Calculated properties

Task: estimate the rev-vdW-DF2 result for SiHCl$_{3}$* dissociation to SiHCl$_{2}$* + Cl* on the Co/Si termination of CoSi(100), EtCp-precovered at 1.9 nm⁻² (surface cell area 1.56 nm²) (remark: DFT didn't follow the whole path).
Answer: Cl-Si distance in the transition state (breaking bond) 2.13 Å, magnitude of the transition state's imaginary frequency (rigid slab) 110 cm-1, net Bader charge on the adsorbate in the transition state -0.15 e and zero-point correction to the forward barrier -0.03 eV

Q: What does rev-vdW-DF2 give for SiHCl$_{3}$(a) → SiHCl$_{2}$(a) + Cl(a) on the Rh(100) facet (remark: it probably has a faster way to split; further bonds break past the saddle)?
A: The Cl-Si distance in the transition state (breaking bond) is 2.09 Å, the magnitude of the transition state's imaginary frequency (rigid slab) is 117 cm-1, the net Bader charge on the adsorbate in the transition state is -0.01 e and the zero-point correction to the forward barrier is -0.01 eV.

Task: estimate the rev-vdW-DF2 result for the dissociation of adsorbed SiHCl$_{3}$ into adsorbed SiHCl$_{2}$ and Cl on PF$_{3}$-precovered Ni/Si-terminated NiSi(111) (2.6 PF$_{3}$/nm²) (surface cell area 1.16 nm²) (remark: the layer rearranges into a higher form than its reference, and a lower one may exist; the saddle is mainly another motion than the bond's breaking).
Answer: Cl-Si distance in the transition state (breaking bond) 2.10 Å, magnitude of the transition state's imaginary frequency (rigid slab) 87 cm-1, net Bader charge on the adsorbate in the transition state -0.11 e and zero-point correction to the forward barrier -0.04 eV

Q: What does rev-vdW-DF2 give for the reaction SiHCl3* → SiHCl2* + Cl* on Ni-terminated δ-Ni2Si(100) (axes b < a < c) precovered with 5.7 Cl per nm² (surface cell area 1.05 nm²) (remark: the barrier may be too high, as the path starts above the reactants' lowest state)?
A: The Cl-Si distance in the transition state (breaking bond) is 2.59 Å, the magnitude of the transition state's imaginary frequency (rigid slab) is 65 cm-1, the net Bader charge on the adsorbate in the transition state is -0.25 e and the zero-point correction to the forward barrier is 0.00 eV.